According to r2SCAN, rhombohedral MgYScHfO₆ in R3, #146 (-1.2% biaxial strain in the (0001) plane) (remark: without LO-TO splitting) has a top zone-centre optical mode of 687 1/cm.